LAK on r2SCAN geometries gives a Zn atom (bonded to 4 O; to 5 O without the defect; 3.65 Å from the defect) at an O vacancy (charge +2; the missing O was bonded to 1 Ga and 2 Zn; nearest metals Ga at 2.0 Å, Zn at 2.1 Å, Zn at 2.7 Å, Ga at 3.1 Å and Ga at 3.1 Å) in a-InGaZnO<sub>4</sub> obtained at a quenching rate of 3 K ps⁻¹ (remark: such values missed their lab check; a learned potential made the glass; the structure isn't a minimum in HSE06; includes a lasting rearrangement of the glass) a ⁶⁷Zn quadrupole coupling constant (C_Q) of -10.9 MHz.